1. Sr-Ru-Ga compound SrRuGa3 (C2/m, No. 12): r2SCAN ε1 at 633 nm 13, ε2 at 633 nm 21
2. Sc3Ni4Ge4 (Immm): r2SCAN ε1 at 633 nm 6.1, ε2 at 633 nm 20
3. La3Hf (I4/mmm): r2SCAN ε1 at 633 nm -15, ε2 at 633 nm 26
4. Sr-Ni-Ir compound Sr3Ni2Ir7 (R-3m, No. 166): r2SCAN ε1 at 633 nm -9.9, ε2 at 633 nm 33
5. Zr-Ti-Rh compound ZrTiRh6 (P63/mmc, No. 194): r2SCAN ε1 at 633 nm 5.3, ε2 at 633 nm 32
6. calcium nickel aluminum silicide Ca2Ni4AlSi3 (P-4m2, No. 115): r2SCAN ε1 at 633 nm -5.7, ε2 at 633 nm 11
7. CaIn8 (I4/mmm): r2SCAN ε1 at 633 nm -40, ε2 at 633 nm 24
8. Nb-W-Zn compound Nb2WZn (P4/mmm, No. 123): r2SCAN ε1 at 633 nm 2.5, ε2 at 633 nm 32
9. D019 Ni3Al: r2SCAN ε1 at 633 nm -12, ε2 at 633 nm 22
10. Ti-Ru-Zn compound Ti4Ru3Zn (Pmmm, No. 47): r2SCAN ε1 at 633 nm 10, ε2 at 633 nm 31
11. Mg-In-Ga compound Mg4In10Ga (I4/m, No. 87): r2SCAN ε1 at 633 nm -26, ε2 at 633 nm 16
12. Y6Sb3As2Te (C2/m, No. 12): r²SCAN+rVV10 ε1 at 633 nm 9.7, ε2 at 633 nm 10
13. scandium manganese silicide ScMn3Si2 (P6/mmm, No. 191): r2SCAN ε1 at 633 nm 7.1, ε2 at 633 nm 22
14. Co-Mo-Al compound Co2MoAl (P4/mmm, No. 123): r2SCAN ε1 at 633 nm 2.6, ε2 at 633 nm 26
15. YbRh (Pm-3m): r2SCAN ε1 at 633 nm -5.6, ε2 at 633 nm 12
16. strontium nickel iridium boride SrNiIrB2 (I-4m2, No. 119): r2SCAN ε1 at 633 nm 1.6, ε2 at 633 nm 15
17. L12-ordered Fe3Pt: r2SCAN ε1 at 633 nm -5.7, ε2 at 633 nm 21
18. Th-Pd compound Th3Pd4 (R-3, No. 148): r2SCAN ε1 at 633 nm -2.0, ε2 at 633 nm 16
19. Rh-Pt-Zn compound Rh5PtZn6 (Cmmm, No. 65): r2SCAN ε1 at 633 nm -1.1, ε2 at 633 nm 15
20. calcium copper phosphide CaCu2P4 (Fddd, No. 70): r2SCAN ε1 at 633 nm 16, ε2 at 633 nm 7.0
21. Hf-Zn-Al compound Hf2Zn2Al (Cmmm, No. 65): r2SCAN ε1 at 633 nm -1.2, ε2 at 633 nm 19
22. titanium molybdenum boride TiMoB4 (Immm, No. 71): r2SCAN ε1 at 633 nm -15, ε2 at 633 nm 21
23. Na2TeCl5 (Cmcm, No. 63): r²SCAN+rVV10 ε1 at 633 nm 2.0, ε2 at 633 nm 0.16
24. palladium copper silicide Pd4Cu3Si (I4/mmm, No. 139): r2SCAN ε1 at 633 nm -8.9, ε2 at 633 nm 18
25. Ag4GeP10 (R3m): r2SCAN ε1 at 633 nm 14, ε2 at 633 nm 7.1
26. Mg-Al compound Mg3Al13 (Amm2, No. 38): r2SCAN ε1 at 633 nm -45, ε2 at 633 nm 34
27. Mg3Ag4Zn2 (C2/m): r2SCAN ε1 at 633 nm -3.4, ε2 at 633 nm 6.8
28. Sc2SbSe (Pmmn, No. 59): r2SCAN ε1 at 633 nm 6.6, ε2 at 633 nm 9.2
29. Ba2Sr4As3O2 (I4/mmm, No. 139): r²SCAN+rVV10 ε1 at 633 nm 5.1, ε2 at 633 nm 1.0
30. Sc5NS4 (I4/m): r2SCAN ε1 at 633 nm -3.0, ε2 at 633 nm 3.6
31. zirconium iron silicide Zr6FeSi2 (P-62m, No. 189): r2SCAN ε1 at 633 nm -0.87, ε2 at 633 nm 20
32. Ca-Hf-Zn compound CaHfZn (P4/nmm, No. 129): r2SCAN ε1 at 633 nm -5.6, ε2 at 633 nm 13